Ca4N2S [#62]
functional: GW (G0W0 from r2SCAN)
computed band gap: 3.17 eV